## BaAg<sub>2</sub>SnTeS<sub>3</sub> (space group P1)
r²SCAN+rVV10 and r²SCAN results
frequency of the strongest IR mode: 347 cm⁻¹
IR intensity of the most intense mode: 314 km/mol
sum of IR intensities: 1895 km/mol
highest longitudinal-optic (LO) polar mode frequency: 364 cm⁻¹

## beta-Ga<sub>2</sub>O<sub>3</sub>
DFT (r2SCAN) results
frequency of the strongest IR mode: 567 cm⁻¹
IR intensity of the most intense mode: 665 km/mol
sum of IR intensities: 3209 km/mol
highest longitudinal-optic (LO) polar mode frequency: 791 cm⁻¹

## WO2F2 (space group Pmc21)
r²SCAN+rVV10 and r²SCAN results
frequency of the strongest IR mode: 806 cm⁻¹
IR intensity of the most intense mode: 1691 km/mol
sum of IR intensities: 4704 km/mol
highest longitudinal-optic (LO) polar mode frequency: 1044 cm⁻¹

## MnBr<sub>2</sub>·2H<sub>2</sub>O (space group C2/m)
r²SCAN+U+rVV10 and HSE06 results
frequency of the strongest IR mode: 3597 cm⁻¹
IR intensity of the most intense mode: 3309 km/mol
sum of IR intensities: 6947 km/mol
highest longitudinal-optic (LO) polar mode frequency: 3653 cm⁻¹

## Li2CdSiO4 (space group Pmn21)
DFT (r2SCAN) results
frequency of the strongest IR mode: 881 cm⁻¹
IR intensity of the most intense mode: 916 km/mol
sum of IR intensities: 4426 km/mol
highest longitudinal-optic (LO) polar mode frequency: 988 cm⁻¹

## Ba3Ca3As4P2 (space group P-62m)
r²SCAN+rVV10 and r²SCAN results
frequency of the strongest IR mode: 210 cm⁻¹
IR intensity of the most intense mode: 892 km/mol
sum of IR intensities: 3032 km/mol
highest longitudinal-optic (LO) polar mode frequency: 243 cm⁻¹

## KFeMo<sub>2</sub>O<sub>8</sub> (space group C2/c)
r²SCAN+U and HSE06 results
frequency of the strongest IR mode: 780 cm⁻¹
IR intensity of the most intense mode: 2179 km/mol
sum of IR intensities: 11650 km/mol
highest longitudinal-optic (LO) polar mode frequency: 981 cm⁻¹

## aragonite-type NdBO<sub>3</sub>
DFT (r2SCAN) results
frequency of the strongest IR mode: 1287 cm⁻¹
IR intensity of the most intense mode: 1159 km/mol
sum of IR intensities: 3951 km/mol
highest longitudinal-optic (LO) polar mode frequency: 1412 cm⁻¹

## Mg<sub>3</sub>BN<sub>3</sub> (space group P6<sub>3</sub>/mmc)
DFT (r2SCAN) results
frequency of the strongest IR mode: 1784 cm⁻¹
IR intensity of the most intense mode: 1665 km/mol
sum of IR intensities: 5203 km/mol
highest longitudinal-optic (LO) polar mode frequency: 1848 cm⁻¹

## Rb2NaAl6F21 (space group C2)
DFT (r2SCAN) results
frequency of the strongest IR mode: 328 cm⁻¹
IR intensity of the most intense mode: 1002 km/mol
sum of IR intensities: 9181 km/mol
highest longitudinal-optic (LO) polar mode frequency: 795 cm⁻¹

## La<sub>2</sub>(CN<sub>2</sub>)NCl (space group Cmmm)
DFT (r2SCAN) results
frequency of the strongest IR mode: 2091 cm⁻¹
IR intensity of the most intense mode: 3823 km/mol
sum of IR intensities: 10799 km/mol
highest longitudinal-optic (LO) polar mode frequency: 2164 cm⁻¹

## BaAu2SnSe3S (space group P1)
r²SCAN+rVV10 and r²SCAN results
frequency of the strongest IR mode: 322 cm⁻¹
IR intensity of the most intense mode: 214 km/mol
sum of IR intensities: 1052 km/mol
highest longitudinal-optic (LO) polar mode frequency: 333 cm⁻¹

## Sc<sub>2</sub>GaF<sub>9</sub> (space group P-3m1)
DFT (r2SCAN) results
frequency of the strongest IR mode: 534 cm⁻¹
IR intensity of the most intense mode: 1452 km/mol
sum of IR intensities: 5355 km/mol
highest longitudinal-optic (LO) polar mode frequency: 686 cm⁻¹

## 14H-SiC (space group P3m1)
DFT (r2SCAN) results
frequency of the strongest IR mode: 800 cm⁻¹
IR intensity of the most intense mode: 1666 km/mol
sum of IR intensities: 2583 km/mol
highest longitudinal-optic (LO) polar mode frequency: 978 cm⁻¹
observed: SiC (3C, F-43m): zone-centre LO phonon 972 cm⁻¹ (bulk value)

## Ba<sub>2</sub>Co(AsO<sub>4</sub>)<sub>2</sub> (space group P-1)
r²SCAN+U and HSE06 results
frequency of the strongest IR mode: 769 cm⁻¹
IR intensity of the most intense mode: 929 km/mol
sum of IR intensities: 6288 km/mol
highest longitudinal-optic (LO) polar mode frequency: 898 cm⁻¹

## BaTe<sub>2</sub>F<sub>10</sub> (space group C2/c)
r²SCAN+rVV10 and r²SCAN results
frequency of the strongest IR mode: 418 cm⁻¹
IR intensity of the most intense mode: 533 km/mol
sum of IR intensities: 3946 km/mol
highest longitudinal-optic (LO) polar mode frequency: 628 cm⁻¹

## Rb<sub>2</sub>Mn<sub>3</sub>Se<sub>4</sub> (space group Ibam)
r²SCAN+rVV10 and HSE06 results
frequency of the strongest IR mode: 212 cm⁻¹
IR intensity of the most intense mode: 327 km/mol
sum of IR intensities: 952 km/mol
highest longitudinal-optic (LO) polar mode frequency: 262 cm⁻¹

## BaMnO<sub>2</sub>Se (space group Cmcm)
r²SCAN and HSE06 results
frequency of the strongest IR mode: 446 cm⁻¹
IR intensity of the most intense mode: 2241 km/mol
sum of IR intensities: 3329 km/mol
highest longitudinal-optic (LO) polar mode frequency: 669 cm⁻¹

## AgSbSO2F6 (space group P21/c)
DFT (r2SCAN) results
frequency of the strongest IR mode: 1313 cm⁻¹
IR intensity of the most intense mode: 391 km/mol
sum of IR intensities: 2107 km/mol
highest longitudinal-optic (LO) polar mode frequency: 1331 cm⁻¹

## PdAlCr<sub>4</sub>S<sub>8</sub> (space group I-4m2)
r²SCAN and PBEsol+U results
frequency of the strongest IR mode: 405 cm⁻¹
IR intensity of the most intense mode: 1424 km/mol
sum of IR intensities: 3906 km/mol
highest longitudinal-optic (LO) polar mode frequency: 421 cm⁻¹

## K<sub>3</sub>LiP<sub>2</sub>O<sub>7</sub> (space group C222<sub>1</sub>)
DFT (r2SCAN) results
frequency of the strongest IR mode: 1097 cm⁻¹
IR intensity of the most intense mode: 1034 km/mol
sum of IR intensities: 6238 km/mol
highest longitudinal-optic (LO) polar mode frequency: 1181 cm⁻¹

## 6R-PbI2 (space group R-3m)
r²SCAN+rVV10 and r²SCAN results
frequency of the strongest IR mode: 60 cm⁻¹
IR intensity of the most intense mode: 272 km/mol
sum of IR intensities: 304 km/mol
highest longitudinal-optic (LO) polar mode frequency: 125 cm⁻¹

## K<sub>3</sub>TaF<sub>8</sub> (space group P6<sub>3</sub>mc)
DFT (r2SCAN) results
frequency of the strongest IR mode: 542 cm⁻¹
IR intensity of the most intense mode: 650 km/mol
sum of IR intensities: 2479 km/mol
highest longitudinal-optic (LO) polar mode frequency: 634 cm⁻¹

## Ca<sub>6</sub>MnN<sub>5</sub> (space group P6<sub>3</sub>/mcm)
r²SCAN and PBEsol+U results
frequency of the strongest IR mode: 720 cm⁻¹
IR intensity of the most intense mode: 3122 km/mol
sum of IR intensities: 10459 km/mol
highest longitudinal-optic (LO) polar mode frequency: 773 cm⁻¹

## santite (KB<sub>5</sub>O<sub>6</sub>(OH)<sub>4</sub>·2H<sub>2</sub>O)
r²SCAN+rVV10 and r²SCAN results
frequency of the strongest IR mode: 2988 cm⁻¹
IR intensity of the most intense mode: 4818 km/mol
sum of IR intensities: 26437 km/mol
highest longitudinal-optic (LO) polar mode frequency: 3557 cm⁻¹

## CH5FO4PSc (space group P212121)
r²SCAN+rVV10 and r²SCAN results
frequency of the strongest IR mode: 1022 cm⁻¹
IR intensity of the most intense mode: 974 km/mol
sum of IR intensities: 8207 km/mol
highest longitudinal-optic (LO) polar mode frequency: 3665 cm⁻¹

## CsRb<sub>2</sub>SiF<sub>7</sub> (space group P4/mbm)
DFT (r2SCAN) results
frequency of the strongest IR mode: 709 cm⁻¹
IR intensity of the most intense mode: 1072 km/mol
sum of IR intensities: 2630 km/mol
highest longitudinal-optic (LO) polar mode frequency: 781 cm⁻¹

## NbS<sub>2</sub>F<sub>2</sub> (space group P-1)
r²SCAN+rVV10 and r²SCAN results
frequency of the strongest IR mode: 415 cm⁻¹
IR intensity of the most intense mode: 736 km/mol
sum of IR intensities: 1397 km/mol
highest longitudinal-optic (LO) polar mode frequency: 594 cm⁻¹

## MgZnSn<sub>2</sub>As<sub>4</sub> (space group I-4)
r²SCAN+rVV10 and r²SCAN results
frequency of the strongest IR mode: 294 cm⁻¹
IR intensity of the most intense mode: 476 km/mol
sum of IR intensities: 1599 km/mol
highest longitudinal-optic (LO) polar mode frequency: 319 cm⁻¹

## Ni2ScAsO6 (space group R3)
r²SCAN+U and HSE06 results
frequency of the strongest IR mode: 439 cm⁻¹
IR intensity of the most intense mode: 2129 km/mol
sum of IR intensities: 7963 km/mol
highest longitudinal-optic (LO) polar mode frequency: 738 cm⁻¹

## CrTiO<sub>3</sub> (space group P1)
r²SCAN+U and HSE06 results
frequency of the strongest IR mode: 479 cm⁻¹
IR intensity of the most intense mode: 1433 km/mol
sum of IR intensities: 4917 km/mol
highest longitudinal-optic (LO) polar mode frequency: 734 cm⁻¹

## In<sub>2</sub>Ta<sub>3</sub>Cl<sub>9</sub> (space group C2/m)
r²SCAN+rVV10 and r²SCAN results
frequency of the strongest IR mode: 214 cm⁻¹
IR intensity of the most intense mode: 231 km/mol
sum of IR intensities: 1918 km/mol
highest longitudinal-optic (LO) polar mode frequency: 330 cm⁻¹